C1 Hf1 N1 Zr1 in R3m | DFT-r2SCAN | heat of formation: -1.62 eV per atom
TaNbO4 in Cmmm | DFT-PBEsol | density of electronic states g(E) within roughly 0.2 eV on either side of the Fermi level: 0.473 states/eV per atom
Ge2 Hf1 N4 in Pm, +4.5% (010) biaxial strain, out-of-plane dimension fixed | DFT-PBE | theoretical Eg (direct): 0.907 eV
Nb2WCN2 in P3m1 | MACE-MPA-0 (machine-learned potential) | softest optical mode frequency at q = 0 (negative if unstable): 101.9 cm-1
L12 Ni₃Ga, in the Ni₃Si lattice | CHGNet 0.3.0 (machine-learned potential) (remark: without LO-TO splitting) | top zone-centre optical mode: 254 cm-1
Mo2 S3 Se5 W2 in P3m1, (0001) in-plane biaxial strain of -2% | GFN1-xTB (tight binding) | hole effective mass mh* harmonically averaged over directions: 1.202 m_e | ΔE vs. the undeformed cell: 9.031 meV per atom | average in-plane normal stress (+ tensile, − compressive): -4.044 GPa
ordered Si₀.₅Ge₀.₅ in Imm2 | optB88-vdW | heat of formation: 0.03 eV per atom
cadmium mercury telluride (Cd₂HgTe₃) in C222₁ | r2SCAN+rVV10 (remark: doubtful: it includes the strain energy of another functional's geometry) | ΔE vs. I-4m2 order: 0.518 meV per atom
indium yttrium aluminum nitride (In₂YAlN₄) in Ama2 | HSEsol | theoretical bandgap: 1.67 eV
indium aluminum nitride (InAl₂N₃) in Cmc2₁ | DFT-r2SCAN | hole effective mass mh* harmonically averaged over directions: 0.675 m_e
Fe₃CoPd₄Ni₄ intermetallic in Pmm2 | EAM (force field) | softest optical mode frequency at q = 0 (negative if unstable): 79.58 cm-1
CsCl-type IrAl | DFT-r2SCAN | V/N: 13.4 Å³ per atom